Calculated properties

* amorphous HfO2 surface with F at an areal density of 6.7 atoms/nm², F atom (bonded to Hf of the surface; one of 2 alike) of reacted NF3 (split into NO (with O from the slab, with no bond to the surface) and 3 × F (on Hf)), coverage 0.84 per nm²: HSE06 ΔSCF on r2SCAN+rVV10 geometries (remark: not checked against measurements; one small patch, and a learned potential made the glass; the surface is metastable, as it has a lower form; other products may be lower) F 1s BE shift (reference: F attached to N in NF3 vapor) -4.92 eV
* clean TiN(100), F atom (bonded to Ta, and to Ti of the surface; one of 4 alike) of intact adsorbed TaF5, coverage 0.86 per nm²: PBEsol ΔSCF on r2SCAN+rVV10 geometries (remark: not checked against measurements) ΔE_B(F 1s) + Φ(adsorbate-free surface), relative to the average over 5 F bonded to Ta in gaseous TaF5 -4.38 eV
* clean AlN(10-10), F atom (bonded to Al of the surface; the lower in binding energy of 2 such) of reacted MoF6 (split into F4Mo (on Al and N) and 2 × F (on Al)), coverage 1.08 per nm²: r2SCAN ΔSCF on r2SCAN+rVV10 geometries (remark: not checked against measurements; other products may be lower) F 1s BE shift (reference: F attached to Mo in MoF6 vapor) -4.71 eV, initial-state component of the F 1s binding energy shift with respect to F bound to Mo in gaseous MoF6 -4.56 eV, screening contribution to the F 1s binding energy shift with respect to F bound to Mo in gaseous MoF6 -0.15 eV
* clean (-111) face of ZrO2 in the monoclinic phase, F atom (bonded to Xe) of intact adsorbed XeF2, coverage 0.75 per nm²: r2SCAN ΔSCF on r2SCAN+rVV10 geometries (remark: not checked against measurements; at best metastable, as a reacted form is lower; less sure, as electrons probably drifted into a level that the hole pulls down) F 1s BE shift (reference: F attached to Xe in XeF2 vapor) -1.00 eV, screening contribution to the F 1s binding energy shift with respect to F bound to Xe in gaseous XeF2 -2.00 eV
* pristine Mo(110), F atom (bonded to Ta, and to Mo of the surface; one of 3 alike) of intact adsorbed TaF5, coverage 0.89 per nm²: PBEsol ΔSCF on r2SCAN+rVV10 geometries (remark: not checked against measurements; partly dissociated, with a bond stretched by over 18%) ΔE_B(F 1s) + Φ(adsorbate-free surface), relative to the average over 5 F bonded to Ta in gaseous TaF5 -3.36 eV
* clean anatase TiO2(101), F atom (bonded to H, and to Ti of the surface; donating an H bond to O) of intact adsorbed HF, coverage 0.86 per nm²: PBEsol ΔSCF on r2SCAN+rVV10 geometries (remark: not checked against measurements) F 1s BE shift (reference: F attached to H in HF vapor) -1.95 eV
* a-Si2N2O carrying 1.7 NH2, 3.4 OH and 3.4 NH groups per square nanometre, F atom (in CF2; bonded to C; one of 2 alike) of reacted CF2 (inserted into a surface Si-N bond), coverage 0.85 per nm²: r2SCAN ΔSCF on r2SCAN+rVV10 geometries (remark: not checked against measurements; one small patch, and a learned potential made the glass; the surface is metastable, as it has a lower form; other products may be lower) F 1s BE shift (reference: F attached to C in CF2 vapor) -4.33 eV, initial-state component of the F 1s binding energy shift with respect to F bound to C in gaseous CF2 -2.30 eV, screening contribution to the F 1s binding energy shift with respect to F bound to C in gaseous CF2 -2.03 eV
* α-cristobalite SiO2(101) surface with 4.9 single silanol groups per nm², F atom (in CH3F4W; bonded to W; accepting an H bond from O; one of 4 alike) of the adsorbed product of the step O-WF5* + AlMe3 → O-WMeF4* + AlMe2F (earlier: WF6 binds at O-H and loses F as HF), coverage 0.61 per nm²: r2SCAN ΔSCF on r2SCAN+rVV10 geometries (remark: not checked against measurements; the product may have lower forms) F 1s BE shift (reference: F attached to W in WF6 vapor) -2.11 eV, initial-state component of the F 1s binding energy shift with respect to F bound to W in gaseous WF6 -1.12 eV, screening contribution to the F 1s binding energy shift with respect to F bound to W in gaseous WF6 -0.99 eV
* bare Si0.5Ge0.5(100) in the p(2×2) buckled-dimer reconstruction, F atom (bonded to Si of the surface; F-surface Si 1.62 Å) of reacted XeF2 (split into Xe (with no bond to the surface) and 2 × F (on Si)), coverage 0.82 per nm²: HSE06 ΔSCF on r2SCAN+rVV10 geometries (remark: not checked against measurements; one random arrangement of the alloy; other products may be lower) F 1s BE shift (reference: F attached to Xe in XeF2 vapor) -1.31 eV
* clean cubic TaN(100) in a distorted geometry, F atom (bonded to C; one of 2 alike) of intact adsorbed CHF3, coverage 0.65 per nm²: RPBE ΔSCF on r2SCAN+rVV10 geometries (remark: not checked against measurements; the thin slab distorts; the surface is metastable, as it has a lower form; the slab is probably too thin, so it may be 0.4 eV off; the hole is probably overscreened in this small cell) ΔBE(F 1s) vs. F bonded to C in CHF3(g) (adsorbate-free surface work function Φ added) -1.48 eV
* α-quartz germanium dioxide, complex of a germanium monovacancy and fluorine on the oxygen site, charge -3, atom: F with 1 Ge at 1.72 Å, part of the defect: HSE06 ΔSCF on r2SCAN geometries (remark: such values missed their lab check, which had only other elements; an unsure alignment) F 1s binding energy minus that of fluorine substituting for oxygen in charge state +1 -3.96 eV
* zinc-blende ZnS(110) at 1 ML H2S (one per top Zn), a third of it split into SH and H, F atom (in F5W; bonded to W; F-W 1.86 Å; one of 4 alike) of the adsorbed product of the step S-H* + WF6 → S-WF5* + HF, coverage 0.82 per nm²: PBEsol ΔSCF on r2SCAN+rVV10 geometries (remark: not checked against measurements; the surface is metastable, as it has a lower form; the product may have lower forms; less sure, as electrons probably drifted into a level that the hole pulls down) F 1s BE shift (reference: F attached to W in WF6 vapor) -3.39 eV
* Si(100)-(2×1) with one OH and one H coadsorbed on each dimer in a non-alternating arrangement along the row, F atom (in C4F5; bonded to C; F-C 1.36 Å) of reacted hexafluorobutadiene (split into C4F5 (on Si) and F (on Si)), coverage 0.85 per nm²: HSE06 ΔSCF on r2SCAN+rVV10 geometries (remark: not checked against measurements; the surface is metastable, as it has a lower form; other products may be lower) F 1s CLS relative to the F atom bonded to C in gas-phase C4F6, d(F–C) 1.35 Å -2.00 eV
* GaAs(110), with one OH on each top Ga and one H on each top As, F atom (in F5W; bonded to W; F-W 1.85 Å; one of 4 alike) of the adsorbed product of the step O-H* + WF6 → O-WF5* + HF, coverage 0.74 per nm²: HSE06 ΔSCF on r2SCAN+rVV10 geometries (remark: not checked against measurements; the surface is metastable, as it has a lower form; the product may have lower forms; less sure, as electrons probably drifted into a level that the hole pulls down) F 1s BE shift (reference: F attached to W in WF6 vapor) -2.95 eV
* hafnon (hafnium silicate), complex of an oxygen monovacancy and fluorine on the oxygen site, charge -1, atom: F with 2 Hf at 2.06 to 2.21 Å, 1 O at 2.38 Å and 1 Si at 2.59 Å, part of the defect: r2SCAN ΔSCF (remark: such values missed their lab check, which had only other elements) F 1s binding energy minus that of fluorine substituting for oxygen in charge state +1 -3.60 eV, initial-state component of the F 1s XPS chemical shift, referenced to fluorine substituting for oxygen in the +1 charge state -3.02 eV, core-hole screening contribution to the F 1s binding-energy shift with respect to substitutional F_O with charge +1 -0.58 eV
* clean InAs(110), F atom (in F5W; bonded to W; F-W 1.89 Å) of the adsorbed product of the step WF6 → WF5* + F*, coverage 0.64 per nm²: HSE06 ΔSCF on r2SCAN+rVV10 geometries (remark: not checked against measurements; the product may have lower forms; less sure, as electrons probably drifted into a level that the hole pulls down) F 1s BE shift (reference: F attached to W in WF6 vapor) -4.37 eV
* Ru(0001), with a full layer of H in fcc hollows, F atom (bonded to Si; one of 2 alike) of intact adsorbed SiF2, coverage 0.99 per nm²: RPBE ΔSCF on r2SCAN+rVV10 geometries (remark: not checked against measurements; a bond of the surface opens) ΔBE(F 1s) vs. F bonded to Si in SiF2(g) (adsorbate-free surface work function Φ added) -2.73 eV
* pristine Ta(110), F atom (in F3Si; bonded to Si) of reacted SiF4 (split into F3Si (on Ta) and F (on Ta)), coverage 0.81 per nm²: PBEsol ΔSCF on r2SCAN+rVV10 geometries (remark: not checked against measurements; other products may be lower) ΔBE(F 1s) vs. F bonded to Si in SiF4(g) (adsorbate-free surface work function Φ added) -3.74 eV
* bare β-Si3N4 (0001) surface, F atom (bonded to C; one of 6 alike) of intact adsorbed hexafluoroacetylacetone (enol), coverage 0.67 per nm²: PBEsol ΔSCF on r2SCAN+rVV10 geometries (remark: not checked against measurements; the surface is metastable, as it has a lower form; at best metastable, as a reacted form is lower) core-level F 1s binding-energy shift relative to F bonded to C in gaseous Hhfac, a mean over 6 such atoms -0.98 eV
* clean NiAl(110), F atom (bonded to C; one of 6 alike) of intact adsorbed hexafluoroacetylacetone (enol), coverage 1.08 per nm²: PBEsol ΔSCF on r2SCAN+rVV10 geometries (remark: not checked against measurements) core-level F 1s binding-energy shift (relative to F bonded to C in gaseous Hhfac, a mean over 6 such atoms, after adding the adsorbate-free surface's work function) -2.14 eV
* CaF2 (space group Fm-3m), vacancy of F next to a vacancy of F, charge 0, atom: F with 4 Ca at 2.33 to 2.41 Å, 2.6 Å from the defect: r2SCAN ΔSCF (remark: such values missed their lab check, which had only other elements; less sure, as charge may have moved towards the hole) F 1s XPS chemical shift relative to the defect-free host -0.25 eV, final-state term of the F 1s CLS (referenced to the defect-free bulk) -0.36 eV
* bare wurtzite ZnO(10-10), F atom (bonded to Mo, and to Zn of the surface; one of 3 alike) of intact adsorbed MoF6, coverage 0.75 per nm²: r2SCAN ΔSCF on r2SCAN+rVV10 geometries (remark: not checked against measurements; at best metastable, as a reacted form is lower; a bond of the surface opens) F 1s BE shift (reference: F attached to Mo in MoF6 vapor) -3.39 eV, initial-state component of the F 1s binding energy shift with respect to F bound to Mo in gaseous MoF6 -2.03 eV, screening contribution to the F 1s binding energy shift with respect to F bound to Mo in gaseous MoF6 -1.36 eV
* bare GaN(10-10), F atom (bonded to N of the surface) of reacted SF6 (split into F3S (on N), F (on N) and 2 × F (on Ga)), coverage 1.01 per nm²: PBEsol ΔSCF on r2SCAN+rVV10 geometries (remark: not checked against measurements; other products may be lower; less sure, as electrons probably drifted into a level that the hole pulls down) F 1s BE shift (reference: F attached to S in SF6 vapor) -4.14 eV
* Ir(111) slab with a p(2×2) array of O adatoms in threefold fcc positions (¼ monolayer), F atom (bonded to Ti, and to Ir of the surface; F-Ti 2.08 Å, F-surface Ir 2.06 Å) of intact adsorbed TiF4, coverage 0.98 per nm²: r2SCAN ΔSCF on r2SCAN+rVV10 geometries (remark: not checked against measurements; partly dissociated, with a bond stretched by over 18%; a bond of the surface opens) ΔBE(F 1s) vs. F bonded to Ti in TiF4(g) (adsorbate-free surface work function Φ added) -3.94 eV, F 1s BE shift, initial-state part (adsorbate-free surface WF added, reference: F bonded to Ti in gas-phase TiF4) -0.93 eV, electronic relaxation part of the work-function-corrected fluorine 1s XPS shift vs. F attached to Ti in TiF4 vapour (Φ of the adsorbate-free surface added) -3.01 eV
* bare Ge(100) in the p(2×2) buckled-dimer reconstruction, F atom (bonded to Ge of the surface; F-surface Ge 1.76 Å) of reacted SF4 (split into F2S (on Ge) and 2 × F (on Ge)), coverage 0.78 per nm²: HSE06 ΔSCF on r2SCAN+rVV10 geometries (remark: not checked against measurements; other products may be lower) F 1s CLS relative to gas-phase SF4 (F bonded to S, averaged over 4 atoms) -5.15 eV
* amorphous Al2O3 with 7.2 OH groups/nm², F atom (bonded to Cl; one of 2 alike) of intact adsorbed ClF3, coverage 0.90 per nm²: PBEsol ΔSCF on r2SCAN+rVV10 geometries (remark: not checked against measurements; one small patch, and a learned potential made the glass; the surface is metastable, as it has a lower form; at best metastable, as a reacted form is lower; less sure, as electrons probably drifted into a level that the hole pulls down) F 1s CLS relative to gas-phase ClF3 (F bonded to Cl, averaged over 2 atoms) -2.88 eV